Calculated properties

| crystal | case | method | remark | C_Q (e²qQ/h) of ⁷¹Ga [MHz] |
|---|---|---|---|---|
| low-density amorphous InGaZnO4 (5.53 g/cm³) | Ga atom (bonded to 4 O at 1.84 to 1.87 Å), defect-free quenched configuration #8 | r²SCAN with semicore states | such values missed their lab check; a learned potential made the glass | 12.1 |